Formula & Symmetry & Method & Remark & Energy relative to the P4/mmm structure [meV/atom] \\
\hline
cubic FeNi & Pm3̄m & WC & doubtful: it includes the strain energy of another functional's geometry & 166.1 \\
cubic AgNi & Pm3̄m & TPSS & doubtful: it includes the strain energy of another functional's geometry & 20.99 \\
tetragonal TiZrSr₂O₆ & P4mm & DFT (PBEsol) & - & -4.39 \\
rhombohedral TiSnPb₂O₆ & R3m & PBE+U & doubtful: it includes the strain energy of another functional's geometry & -22.95 \\